First-principles data

1. ordered W0.75Mo0.25TeSe (P3m1, #156): r²SCAN shifted to the HSE06 gap + SOC ordinary-ray index of refraction at a wavelength of 589 nm 4.55, index of refraction along c at a wavelength of 589 nm 3.60
2. C4H10BrNO (P21/c): r²SCAN+rVV10 shifted to the HSE06 gap index of refraction at 589 nm for light polarized 7° from the c-axis 1.65, refractive index for 589 nm light polarised parallel to the b-axis 1.66, refractive index (589 nm, nearly ⊥ bc plane) 1.68